gaseous Sb4, name: tetraantimony by binary-encounter-Bethe (BEB) theory on Hartree-Fock orbitals with an ωB97M-V threshold (remark: this method missed its lab check) => peak value of the total electron ionisation cross-section Q_ion 21.5 Å²
gaseous V(NH2)4, name: tetraamidovanadium by binary-encounter-Bethe (BEB) theory on G0W0 levels//ωB97X-D3(BJ) (remark: not checked against measurements) => peak value of the total electron ionisation cross-section Q_ion 16.5 Å², energy of the electron-impact ionisation cross-section maximum 76 eV
gaseous Sn(SH), name: (sulfanyl)tin by binary-encounter-Bethe (BEB) theory on Hartree-Fock orbitals with an ωB97M-V threshold (remark: this method missed its lab check) => peak value of the total electron ionisation cross-section Q_ion 9.21 Å²
gaseous SiMe3I, name: iodotrimethylsilane by binary-encounter-Bethe (BEB) theory on Hartree-Fock orbitals with an ωB97M-V threshold (remark: this method missed its lab check) => peak value of the total electron ionisation cross-section Q_ion 17.3 Å²
gaseous MnCp(CO)(OH2), name: aqua(carbonyl)(cyclopentadienyl)manganese by binary-encounter-Bethe (BEB) theory on Hartree-Fock orbitals with an ωB97M-V threshold (remark: not checked against measurements; a ground state's spin is unsure) => peak value of the total electron ionisation cross-section Q_ion 19.0 Å², energy of the electron-impact ionisation cross-section maximum 81 eV
gaseous Ga(NMe2), name: (dimethylamido)gallium by binary-encounter-Bethe (BEB) theory on Hartree-Fock orbitals with an ωB97M-V threshold (remark: this method missed its lab check) => peak value of the total electron ionisation cross-section Q_ion 11.5 Å²
gaseous Sn(NH2)4, name: tetraamidotin by binary-encounter-Bethe (BEB) theory on Hartree-Fock orbitals with an ωB97M-V threshold (remark: this method missed its lab check) => peak value of the total electron ionisation cross-section Q_ion 13.9 Å²
gaseous GaH2(NiPr2), name: (diisopropylamido)dihydridogallium by binary-encounter-Bethe (BEB) theory on Hartree-Fock orbitals with an ωB97M-V threshold (remark: this method missed its lab check) => peak value of the total electron ionisation cross-section Q_ion 21.6 Å²
gaseous MgI(NH2), name: amidoiodomagnesium by binary-encounter-Bethe (BEB) theory on Hartree-Fock orbitals with an ωB97M-V threshold (remark: this method missed its lab check) => peak value of the total electron ionisation cross-section Q_ion 10.9 Å²
gaseous MnCp(CO)(PH3), name: carbonyl(cyclopentadienyl)(phosphine)manganese by binary-encounter-Bethe (BEB) theory on Hartree-Fock orbitals with an ωB97M-V threshold (remark: not checked against measurements; a ground state's spin is unsure) => peak value of the total electron ionisation cross-section Q_ion 21.0 Å², energy of the electron-impact ionisation cross-section maximum 80 eV
gaseous GaMe2(O2CH), name: (formato)dimethylgallium by binary-encounter-Bethe (BEB) theory on G0W0 levels//ωB97X-D3(BJ) (remark: this method missed its lab check) => peak value of the total electron ionisation cross-section Q_ion 14.4 Å²
gaseous SbCl2(NMe2), name: dichloro(dimethylamido)antimony by binary-encounter-Bethe (BEB) theory on Hartree-Fock orbitals with an ωB97M-V threshold (remark: this method missed its lab check) => peak value of the total electron ionisation cross-section Q_ion 17.7 Å²
gaseous CuCp(SMe2), name: (cyclopentadienyl)(dimethyl sulfide)copper by binary-encounter-Bethe (BEB) theory on G0W0 levels//ωB97X-D3(BJ) (remark: not checked against measurements) => peak value of the total electron ionisation cross-section Q_ion 26.1 Å², energy of the electron-impact ionisation cross-section maximum 80 eV
gaseous GeMe3(NiPr2), name: (diisopropylamino)trimethylgermane by binary-encounter-Bethe (BEB) theory on Hartree-Fock orbitals with an ωB97M-V threshold (remark: this method missed its lab check) => peak value of the total electron ionisation cross-section Q_ion 30.3 Å²
gaseous BCl2(OPh), name: dichloro(phenoxy)borane by binary-encounter-Bethe (BEB) theory on G0W0 levels//ωB97X-D3(BJ) (remark: this method missed its lab check) => peak value of the total electron ionisation cross-section Q_ion 23.0 Å²
gaseous ScH(iPr)2, name: hydridodiisopropylscandium by binary-encounter-Bethe (BEB) theory on Hartree-Fock orbitals with an ωB97M-V threshold (remark: not checked against measurements) => peak value of the total electron ionisation cross-section Q_ion 21.0 Å², energy of the electron-impact ionisation cross-section maximum 70 eV
gaseous AsOI2, name: diiodooxoarsenic by binary-encounter-Bethe (BEB) theory on G0W0 levels//ωB97X-D3(BJ) (remark: this method missed its lab check) => peak value of the total electron ionisation cross-section Q_ion 15.7 Å²
gaseous WCl4(OiPr)2, name: tetrachlorodiisopropoxotungsten by binary-encounter-Bethe (BEB) theory on G0W0 levels//ωB97X-D3(BJ) (remark: not checked against measurements) => peak value of the total electron ionisation cross-section Q_ion 39.7 Å², energy of the electron-impact ionisation cross-section maximum 73 eV
gaseous Ir(CO), name: carbonyliridium by binary-encounter-Bethe (BEB) theory on G0W0 levels//ωB97X-D3(BJ) (remark: not checked against measurements) => peak value of the total electron ionisation cross-section Q_ion 10.6 Å², energy of the electron-impact ionisation cross-section maximum 73 eV
gaseous WO2I, name: iododioxotungsten by binary-encounter-Bethe (BEB) theory on G0W0 levels//ωB97X-D3(BJ) (remark: not checked against measurements) => peak value of the total electron ionisation cross-section Q_ion 12.5 Å², energy of the electron-impact ionisation cross-section maximum 73 eV
gaseous Si(nPr)(OMe), name: methoxo(propyl)silicon by binary-encounter-Bethe (BEB) theory on Hartree-Fock orbitals with an ωB97M-V threshold (remark: this method missed its lab check) => peak value of the total electron ionisation cross-section Q_ion 15.8 Å²
gaseous SiF3(OH), name: trifluoro(hydroxy)silane by binary-encounter-Bethe (BEB) theory on Hartree-Fock orbitals with an ωB97M-V threshold (remark: this method missed its lab check) => peak value of the total electron ionisation cross-section Q_ion 6.36 Å²
gaseous AgBr, name: silver monobromide by binary-encounter-Bethe (BEB) theory on G0W0 levels//ωB97X-D3(BJ) (remark: not checked against measurements) => peak value of the total electron ionisation cross-section Q_ion 10.5 Å², energy of the electron-impact ionisation cross-section maximum 67 eV
gaseous ZnO, name: zinc monoxide by binary-encounter-Bethe (BEB) theory on G0W0 levels//ωB97X-D3(BJ) (remark: this method missed its lab check; spin-contaminated) => peak value of the total electron ionisation cross-section Q_ion 5.02 Å²
gaseous ZrCl2(OMe)2, name: dichlorodimethoxozirconium by binary-encounter-Bethe (BEB) theory on G0W0 levels//ωB97X-D3(BJ) (remark: not checked against measurements) => peak value of the total electron ionisation cross-section Q_ion 20.6 Å², energy of the electron-impact ionisation cross-section maximum 76 eV
gaseous PdF(acac), name: (acetylacetonato)fluoropalladium by binary-encounter-Bethe (BEB) theory on Hartree-Fock orbitals with an ωB97M-V threshold (remark: not checked against measurements) => peak value of the total electron ionisation cross-section Q_ion 18.4 Å², energy of the electron-impact ionisation cross-section maximum 92 eV
gaseous CrCp(OH), name: (cyclopentadienyl)(hydroxo)chromium by binary-encounter-Bethe (BEB) theory on G0W0 levels//ωB97X-D3(BJ) (remark: not checked against measurements) => peak value of the total electron ionisation cross-section Q_ion 18.1 Å², energy of the electron-impact ionisation cross-section maximum 78 eV
gaseous IrI3, name: iridium triiodide by binary-encounter-Bethe (BEB) theory on G0W0 levels//ωB97X-D3(BJ) (remark: not checked against measurements; a ground state's spin is unsure) => peak value of the total electron ionisation cross-section Q_ion 23.6 Å², energy of the electron-impact ionisation cross-section maximum 56 eV
gaseous CMe2, name: dimethylcarbon by binary-encounter-Bethe (BEB) theory on G0W0 levels//ωB97X-D3(BJ) (remark: this method missed its lab check; a ground state's spin is unsure) => peak value of the total electron ionisation cross-section Q_ion 8.70 Å²
gaseous GeMe3(NH2), name: aminotrimethylgermane by binary-encounter-Bethe (BEB) theory on Hartree-Fock orbitals with an ωB97M-V threshold (remark: this method missed its lab check) => peak value of the total electron ionisation cross-section Q_ion 14.8 Å²
gaseous PCl2(OSiMe3), name: dichloro(trimethylsiloxy)phosphine by binary-encounter-Bethe (BEB) theory on Hartree-Fock orbitals with an ωB97M-V threshold (remark: this method missed its lab check) => peak value of the total electron ionisation cross-section Q_ion 21.4 Å²
gaseous GeMe3Br, name: bromotrimethylgermane by binary-encounter-Bethe (BEB) theory on G0W0 levels//ωB97X-D3(BJ) (remark: this method missed its lab check) => peak value of the total electron ionisation cross-section Q_ion 17.7 Å²